compound, space group, functional, remark, ΔH_f [eV atom⁻¹]
ordered Sc0.375In0.375Ga0.25N, "P2/m, no. 10", rev-vdW-DF2, doubtful: it includes the strain energy of another functional's geometry, -0.7
TiIrRhPb, I-4m2, DFT-r2SCAN, -, -0.4
MgLaGe2, "P4/mmm, no. 123", optB88-vdW, -, -0.5
TiIrAs, P-62m, TPSS, doubtful: it includes the strain energy of another functional's geometry, -0.7
ordered HfS0.75Se0.5Te0.75, "P3m1, no. 156", SCAN+rVV10, -, -1.2
CaAlGeH, "P3m1, no. 156", SevenNet-l3i5 (machine-learned potential), -, -0.5
BaPt4In, "F-43m, no. 216", DFT-r2SCAN, -, -0.6
SnPb3SSe2Te, Pmm2, DFT-PBEsol, -, -0.5
Mg2Cd3ZnO6, "C2, no. 5", MACE-MPA-0 (machine-learned potential), -, -1.7
PdSnSeS2, C2/m, SCAN+rVV10, -, -0.4
ordered Mg0.5Cd0.5Se0.5Te0.5, "I212121, no. 24", DFT (LDA), -, -0.7
Ru5Ge, P-3m1, revTPSS, doubtful: it includes the strain energy of another functional's geometry, 0.2
ordered CdSnSe0.5Te1.5, "R3m, no. 160", DFT-HSE06, doubtful: it includes the strain energy of another functional's geometry, -0.4
Na2YScSe3S, "Pm, no. 6", r²SCAN+D3(BJ), doubtful: it includes the strain energy of another functional's geometry, -2.0
ordered PbGe0.5Sn0.5, "R-3m, no. 166", BEEF-vdW, -, 0.2
Pt7Ni, "Fm-3m, no. 225", DFT-PBEsol, -, 0.0